{"compound": "ordered BiSbTe1.5Se1.5", "space_group": "R3m, No. 160", "method": "HSE06+D3", "energy of formation [eV/atom]": -0.28}
{"compound": "BaIn2Pt", "space_group": "Cmcm, No. 63", "method": "r²SCAN", "energy of formation [eV/atom]": -0.78}
{"compound": "Si4Ti3", "space_group": "Cmcm, No. 63", "method": "r²SCAN", "energy of formation [eV/atom]": -0.58}
{"compound": "N4Ta2Y", "space_group": "Pnma, No. 62", "method": "r²SCAN", "energy of formation [eV/atom]": -1.49}